r2SCAN shifted to the HSE06 gap gives MgH2P2O7 (C2/c) an onset of direct absorption at 1 per μm of 8.37 eV, a computed onset above band gap of 0.43 eV, an onset of direct absorption at 10 per μm of 9.61 eV, a direct absorption at 589 nm of 0.00 per μm and an efficiency of an ideal solar cell 0.5 μm thick by direct absorption of 0.0 %.
r2SCAN+rVV10 shifted to the HSE06 gap gives K2CuBr2Cl (Cmcm) an onset of direct absorption at 1 per μm of 3.94 eV, a computed onset above band gap of 0.69 eV, an onset of direct absorption at 10 per μm of 5.18 eV, a direct absorption at 589 nm of 0.00 per μm and an efficiency of an ideal solar cell 0.5 μm thick by direct absorption of 0.6 %.
r2SCAN shifted to the HSE06 gap gives HoPr2K3O6 (C2/m) (remark: 4f levels left out) an onset of direct absorption at 1 per μm of 5.27 eV, a computed onset above band gap of 0.10 eV, an onset of direct absorption at 10 per μm of 5.51 eV, a direct absorption at 589 nm of 0.00 per μm and an efficiency of an ideal solar cell 0.5 μm thick by direct absorption of 0.0 %.
r2SCAN shifted to the HSE06 gap gives HfSnB2O6 (R-3) an onset of direct absorption at 1 per μm of 4.92 eV, a computed onset above band gap of 0.06 eV, an onset of direct absorption at 10 per μm of 4.96 eV, a direct absorption at 589 nm of 0.00 per μm and an efficiency of an ideal solar cell 0.5 μm thick by direct absorption of 0.0 %.
r2SCAN+rVV10 shifted to the HSE06 gap predicts that alpha-Hf(HPO4)2·H2O has an onset of direct absorption at 1 per μm of 7.74 eV, a computed onset above band gap of 0.06 eV, an onset of direct absorption at 10 per μm of 7.85 eV, a direct absorption at 589 nm of 0.00 per μm and an efficiency of an ideal solar cell 0.5 μm thick by direct absorption of 0.0 %.
r2SCAN+rVV10 shifted to the HSE06 gap predicts that K2CaZr(C2O4)4·8H2O (I-4) has an onset of direct absorption at 1 per μm of 5.45 eV, a computed onset above band gap of 0.54 eV, an onset of direct absorption at 10 per μm of 6.16 eV, a direct absorption at 589 nm of 0.00 per μm and an efficiency of an ideal solar cell 0.5 μm thick by direct absorption of 0.0 %.
r2SCAN shifted to the HSE06 gap predicts that TaYO4 (Cmc21) has an onset of direct absorption at 1 per μm of 5.43 eV, a computed onset above band gap of 0.26 eV, an onset of direct absorption at 10 per μm of 5.84 eV, a direct absorption at 589 nm of 0.00 per μm and an efficiency of an ideal solar cell 0.5 μm thick by direct absorption of 0.0 %.
r2SCAN+U shifted to the HSE06 gap predicts that MnSbO6P (Pbcn) has an onset of direct absorption at 1 per μm of 4.13 eV, a computed onset above band gap of 0.95 eV, an onset of direct absorption at 10 per μm of 5.55 eV, a direct absorption at 589 nm of 0.00 per μm and an efficiency of an ideal solar cell 0.5 μm thick by direct absorption of 0.3 %.
r2SCAN+rVV10 shifted to the HSE06 gap predicts that C17H17BrO3 (P-1) has an onset of direct absorption at 1 per μm of 5.01 eV, a computed onset above band gap of 0.43 eV, an onset of direct absorption at 10 per μm of 5.05 eV, a direct absorption at 589 nm of 0.00 per μm and an efficiency of an ideal solar cell 0.5 μm thick by direct absorption of 0.0 %.
r2SCAN+rVV10 shifted to the HSE06 gap predicts that C17H16INO2 (P21) has an onset of direct absorption at 1 per μm of 3.93 eV, a computed onset above band gap of 0.15 eV, an onset of direct absorption at 10 per μm of 4.39 eV, a direct absorption at 589 nm of 0.00 per μm and an efficiency of an ideal solar cell 0.5 μm thick by direct absorption of 0.1 %.
r2SCAN+rVV10 shifted to the HSE06 gap gives Cs2YbCl4 (I4/mmm) an onset of direct absorption at 1 per μm of 3.29 eV, a computed onset above band gap of 0.46 eV, an onset of direct absorption at 10 per μm of 4.03 eV, a direct absorption at 589 nm of 0.00 per μm and an efficiency of an ideal solar cell 0.5 μm thick by direct absorption of 2.9 %.
r2SCAN shifted to the HSE06 gap predicts that SbO5P (Fddd) has an onset of direct absorption at 1 per μm of 4.93 eV, a computed onset above band gap of 0.46 eV, an onset of direct absorption at 10 per μm of 5.83 eV, a direct absorption at 589 nm of 0.00 per μm and an efficiency of an ideal solar cell 0.5 μm thick by direct absorption of 0.0 %.
r2SCAN+rVV10 shifted to the HSE06 gap gives MgK2P2S6 (P21/c) an onset of direct absorption at 1 per μm of 4.44 eV, a computed onset above band gap of 0.27 eV, an onset of direct absorption at 10 per μm of 4.69 eV, a direct absorption at 589 nm of 0.00 per μm and an efficiency of an ideal solar cell 0.5 μm thick by direct absorption of 0.0 %.
r2SCAN+rVV10 shifted to the HSE06 gap predicts that C10H10Cd2N4O10 (P21/c) has an onset of direct absorption at 1 per μm of 4.47 eV, a computed onset above band gap of 0.05 eV, an onset of direct absorption at 10 per μm of 5.06 eV, a direct absorption at 589 nm of 0.00 per μm and an efficiency of an ideal solar cell 0.5 μm thick by direct absorption of 0.0 %.
r2SCAN shifted to the HSE06 gap predicts that CrAcLaN4 (P21/m) has an onset of direct absorption at 1 per μm of 2.92 eV, a computed onset above band gap of 0.14 eV, an onset of direct absorption at 10 per μm of 3.21 eV, a direct absorption at 589 nm of 0.00 per μm and an efficiency of an ideal solar cell 0.5 μm thick by direct absorption of 5.3 %.
r2SCAN+rVV10 shifted to the HSE06 gap predicts that Dy2KCl7 (P21/c) (remark: 4f levels left out) has an onset of direct absorption at 1 per μm of 6.00 eV, a computed onset above band gap of 0.15 eV, an onset of direct absorption at 10 per μm of 6.50 eV, a direct absorption at 589 nm of 0.00 per μm and an efficiency of an ideal solar cell 0.5 μm thick by direct absorption of 0.0 %.